Computed values

## a-SiO2 slab with a trimethylsilyloxy surface density of 2.1/nm² and a surface OH density of 2.1/nm², etch step (*O)3Si(OH) + H2O(g) → (*O)2Si(OH)2 + *OH (H2O breaking the Si-O back bond), at the Si that starts bonded to O at 1.60, O at 1.61, O at 1.62 and O at 1.65 Å, whose 1.65 Å bond breaks, 1.45 nm² cell
HSE06-D3(BJ)//r2SCAN+rVV10 results
remark: one patch of a glass that a learned potential made; one site of one small amorphous model
computed pre-reaction bandgap of the thin slab with surface states: 6.50 eV
vacuum-referenced highest occupied eigenvalue of the slab prior to the step: -7.68 eV
LUMO level of the slab before the etch step (E_vac = 0): -1.18 eV
computed thin-slab bandgap (transition state, surface states included): 5.66 eV
computed E_gap (thin slab, incl. surface states, products adsorbed): 6.47 eV

## Si(111), with one H on each top Si atom, etch step (*Si)GeI3 → *SiI + GeI2(g) (GeI2 leaving), 1.15 nm² cell
HSE06-D3(BJ)//r2SCAN+rVV10 results
remark: its k-points omit Γ, so the gap may be too wide
computed pre-reaction bandgap of the thin slab with surface states: 1.84 eV
vacuum-referenced highest occupied eigenvalue of the slab prior to the step: -5.81 eV
LUMO level of the slab before the etch step (E_vac = 0): -3.97 eV
computed thin-slab bandgap (transition state, surface states included): 1.37 eV
computed band gap E_g of the thin slab after reaction (surface states included, any gas-phase product removed): 1.85 eV
vacuum-aligned highest occupied level of the product slab, free of gaseous products: -5.48 eV